PBE0-D3(BJ) run on gaseous [Hf(NH2)4]2 finished: dipole moment = 1.82 D, highest occupied molecular orbital eigenvalue, ε_HOMO = -6.39 eV, calculated HOMO/LUMO gap, ΔEH-L = 5.77 eV, ZPE correction to the electronic energy = 532.5 kJ/mol, standard molar entropy S°_m(298 K) = 594 J/(mol K), harmonic vibrational frequency of the most intense IR band = 629 cm^-1
scalar-relativistic r²SCAN run on two-atom system of uncharged Zn and Nb in free space, positive sign corresponds to δ+ on Nb, lowest electronic state obtained finished: μ(R = 2.2 Å) = 0.49 D, μ(R = 2.4 Å) = -0.20 D, μ(R = 2.6 Å) = 0.97 D
ωB97X-D3(BJ) run on gaseous Si(CH3)(N(CH3)2)3 finished: dipole moment = 0.40 D
ωB97X-D3(BJ) run on gaseous Hf(OSiH2OSiH2OH)(N(CH3)2)3 (remark: a species has a lower, rearranged form) finished: dipole moment = 1.96 D